crystal & space group & method & remark & mean electron effective mass [electron masses] \\
\hline
Ca$_{4}$SnTe$_{5}$ (calcium tin telluride) & #139 & TASK & - & 0.13 \\
Na2ScSbTe4 & P2/m & r2SCAN meta-GGA & - & 0.21 \\
PSeSn & #71 & r2SCAN meta-GGA & doubtful: the gap is so narrow that the bands may be inverted & 0.35 \\
FKO$_{4}$SZn & #15 & DFT (PBEsol) & - & 0.54 \\
ordered Rb$_{0.5}$K$_{0.5}$BrF & #63 & DFT (PBEsol) & - & 1.00 \\
C$_{2}$GeMg$_{3}$N$_{6}$ & #12 & revTPSS & - & 0.63 \\
HgS$_{3}$Se$_{3}$Zn$_{5}$ & #156 & BEEF-vdW & - & 0.10 \\
Na2Ga2SSe3 & C2 & AM05 & - & 0.24 \\
AgBaNaSe$_{4}$Sn & #82 & HISS & - & 0.24 \\
ordered GeS$_{0.25}$Se$_{0.25}$Te$_{0.5}$ & #166 & r2SCAN meta-GGA & doubtful: the gap is so narrow that the bands may be inverted & 0.04 \\
AsInO$_{4}$ & #63 & DFT (PBEsol) & - & 0.28 \\
BeHg$_{6}$Te$_{7}$ (beryllium mercury telluride) & #160 & HISS & - & 0.04 \\
ordered Ga$_{0.4}$Al$_{0.6}$As$_{0.6}$Sb$_{0.4}$ & #44 & DFT-LDA & - & 0.06 \\
HfPt3S8 & P-3m1 & DFT-LDA & doubtful: the gap is so narrow that the bands may be inverted & 0.55 \\
ordered Mo$_{0.75}$W$_{0.25}$N$_{2}$ & #187 & HSE06 hybrid DFT & - & 0.49 \\
NbSbO5 & P4/n & DFT (PBEsol) & - & 0.51 \\